Computed values

At the B3LYP-D4/C-PCM level, the intermediate in the aqueous cleavage of the Si-H bond of SiH(SiH3)2-H (a cluster model of silicon) by HF2⁻ (6 further explicit waters, etchant at 1 mol/L, associative path; at this point: adduct) shows a Si-H bond distance (bond to the leaving group) of 1.497 Å, a silicon–fluorine distance in the new bond of 1.862 Å and an angle θ between the newly formed bond and the bond to the leaving group (LG) of 88 °.
According to B3LYP-D4/C-PCM, the intermediate in the aqueous cleavage of the Si-H bond of SiH(SiH3)2-H (a cluster model of silicon) by F⁻ (4 further explicit waters, etchant at 1 mol/L, associative path; at this point: adduct) has a Si-H bond distance (bond to the leaving group) of 1.574 Å, a silicon–fluorine distance in the new bond of 1.904 Å and an angle θ between the newly formed bond and the bond to the leaving group (LG) of 179 °.
According to ωB97X-D3(BJ), the gas-phase silylation TS for SiH2Cl2 + Si2Cl6 → SiHCl2SiCl3 + SiHCl3 (reaction path with spin multiplicity 1) has an interatomic distance R(Si-H) of the incipient bond of 1.57 Å and a BO_Mayer(Si–H) of the forming bond of 0.49.
According to B3LYP-D4/C-PCM, the intermediate in the aqueous oxidation of the Si-H bond of Si(GeH3)2(OH)-H (a cluster model of SiGe) by H2O2 (3 further explicit waters, etchant at 1 mol/L, multistep oxidation; at this point: adduct) has a Si-H bond distance (bond to the leaving group) of 1.539 Å.
According to B3LYP-D4/C-PCM, the second transition state in the aqueous cleavage of the Si-H bond of Si(OSiH3)(SiH3)(OH)-H (a cluster model of silicon with oxygen) by OH⁻ (3 further explicit waters, etchant at 1 mol/L, associative path; at this point: Si-H breaks) has a Si-H bond distance (bond to the leaving group) of 2.183 Å and an imaginary frequency magnitude of 253 cm-1.
According to ωB97X-D3(BJ), gaseous SiH(NH2)2 (name: diamidohydridosilicon) has a centre-to-ligand Si–H distance of 1.502 Å, a centre-to-ligand Si–N distance of 1.724 Å, a minimum bond angle θ(H–Si–N) of 104 °, a widest angle at silicon between Si–H and Si–N bonds of 116 ° and a θ_N-Si-N of 106 °.
According to ωB97X-D3(BJ), the TS of the ligand exchange IrH(CO)4(g) + SiH2Cl2(g) → IrCl(CO)4(g) + SiH3Cl(g) (reaction path with spin multiplicity 1) has an interatomic distance R(Si-H) of the incipient bond of 1.49 Å and a BO_Mayer(Si–H) of the forming bond of 0.85.
At the B3LYP-D4/C-PCM level, the first intermediate in the aqueous cleavage of the Si-H bond of SiH(GeH3)2-H (a cluster model of SiGe) by OH⁻ (3 further explicit waters, etchant at 1 mol/L, associative path; at this point: adduct) shows a Si-H bond distance (bond to the leaving group) of 1.490 Å, a silicon–oxygen distance in the new bond of 1.818 Å and an angle θ between the newly formed bond and the bond to the leaving group (LG) of 95 °.
According to B3LYP-D4/C-PCM, the first transition state in the aqueous cleavage of the Si-H bond of SiH3-H by OH⁻ (3 further explicit waters, etchant at 1 mol/L, associative path; at this point: Si-O forms) has a Si-H bond distance (bond to the leaving group) of 1.481 Å, an imaginary frequency magnitude of 99 cm-1, a silicon–oxygen separation along the forming bond of 2.512 Å and a ∠(forming bond, bond to LG) of 79 °.
At the ωB97X-D3(BJ) level, the gas-phase ligand exchange SiBr4 + BH3 → SiHBr3 + BH2Br shows a d(Si–H) of the new bond in the first product of 1.47 Å, a MBO of the newly formed Si–H bond in product 1 of 0.94, a charge on Si in the first product from Hirshfeld population analysis of 0.28 e, a length of the newly formed B–Br bond in the second product of 1.89 Å, a Mayer bond order of the new B-Br bond in the second product of 1.34 and a Hirshfeld (stockholder) charge on the second product's B atom of 0.15 e.
According to ωB97X-D3(BJ), the gas-phase oxidative addition WCp2 + SiH2Cl2 → WH(SiHCl2)Cp2 has a distance in the product between the formerly bonded Si and H atoms of 2.48 Å, a Mayer's bond order for the ruptured silicon-hydrogen bond in the reaction product of 0.02, a W-Si distance in the product (new bond) of 2.47 Å, a W–Si Mayer bond order in the product (new bond) of 0.95, a W-H distance in the product (new bond) of 1.70 Å and a W–H Mayer bond order in the product (new bond) of 0.84.
According to B3LYP-D4/C-PCM, the intermediate in the aqueous cleavage of the Si-H bond of Si(SiH3)3-H (a cluster model of silicon) by water (helped by HF) (3 further explicit waters, etchant at 1 mol/L, associative path; at this point: adduct) has a Si-H bond distance (bond to the leaving group) of 1.676 Å, a silicon–oxygen distance in the new bond of 1.866 Å and an angle θ between the newly formed bond and the bond to the leaving group (LG) of 177 °.
According to ωB97X-D3(BJ), the entrance-channel complex of the gas-phase RhCl(PF3) + SiH2Cl2 → RhH(SiHCl2)Cl(PF3) oxidative addition (spin triplet) has an interatomic distance R(Si-H) for the bond cleaved during the reaction of 1.46 Å, a MBO(Si–H) for the bond broken during the reaction of 0.96, a distance between the Rh and Si atoms that become bonded in the reaction of 3.20 Å, a rhodium-silicon bond order from Mayer analysis for the bond that the reaction forms of 0.04, a distance between the Rh and H atoms that become bonded in the reaction of 3.71 Å and a rhodium-hydrogen bond order from Mayer analysis for the bond that the reaction forms of 0.00.
According to B3LYP-D4/C-PCM, the second transition state in the aqueous oxidation of the Si-H bond of Si(GeH3)(SiH3)2-H (a cluster model of SiGe) by HO2⁻ (3 further explicit waters, etchant at 1 mol/L, multistep oxidation; at this point: H-O forms, Si-H breaks and O-O breaks) has a Si-H bond distance (bond to the leaving group) of 1.587 Å and an imaginary frequency magnitude of 697 cm-1.
At the B3LYP-D4/C-PCM level, SiH3-H dissolved in H2O (before the bond indicated by the dash is attacked) shows a Si-H bond distance (bond to the leaving group) of 1.484 Å.
According to ωB97X-D3(BJ), SiCl4 + Si2H6 → SiHCl3 + SiH3SiH2Cl (gas-phase ligand exchange) has a d(Si–H) of the new bond in the first product of 1.47 Å, a MBO of the newly formed Si–H bond in product 1 of 0.94, a charge on Si in the first product from Hirshfeld population analysis of 0.35 e, a length of the newly formed Si–Cl bond in the second product of 2.06 Å, a Mayer bond order of the new Si-Cl bond in the second product of 1.11 and a Si Hirshfeld charge (reaction site, product 2) of 0.25 e.